single Mo adatom on a coherently strained Ag bilayer on a substrate of W(110)
functional: r²SCAN+rVV10
remark: this method missed its lab check on metal adatoms; a lower site may have been missed; the added element's arrangement is assumed
Ead, free-atom reference (negative for exothermic adsorption): -2.061 eV

single Cu adatom on Ru(0001) covered by one pseudomorphic Re layer
functional: PBEsol
remark: the same calculation in r2SCAN+rVV10 missed its lab check on metal adatoms; the added element's arrangement is assumed
Ead, free-atom reference (negative for exothermic adsorption): -3.847 eV

single Ru atom adsorbed on the Cu(110) surface at a biaxial tensile strain of 1.5%
functional: r²SCAN+rVV10
remark: this method missed its lab check on metal adatoms; the adatom is metastable, as it's lower once it enters or rearranges the surface
Ead, free-atom reference (negative for exothermic adsorption): -4.442 eV

isolated Ti adatom on Mo(110)
functional: PBEsol
remark: the same calculation in r2SCAN+rVV10 missed its lab check on metal adatoms
Ead, free-atom reference (negative for exothermic adsorption): -5.622 eV

single Ru adatom on the Co(0001) surface whose outermost layer is one-quarter Pt
functional: r²SCAN+rVV10
remark: this method missed its lab check on metal adatoms; the added element's arrangement is assumed
Ead, free-atom reference (negative for exothermic adsorption): -4.846 eV

single Mo adatom on the Ta(110) surface whose outermost layer is one-quarter Ru
functional: r²SCAN+rVV10
remark: this method missed its lab check on metal adatoms; a lower site may have been missed; the added element's arrangement is assumed
Ead, free-atom reference (negative for exothermic adsorption): -4.798 eV

isolated Si adatom on Ti(0001)
functional: RPBE
remark: not checked against measurements
Ead, free-atom reference (negative for exothermic adsorption): -4.699 eV

a single Mo adatom on Rh(111) with a quarter monolayer of C
functional: PBEsol
remark: the same calculation in r2SCAN+rVV10 missed its lab check on metal adatoms; the added element's arrangement is assumed
Ead, free-atom reference (negative for exothermic adsorption): -7.606 eV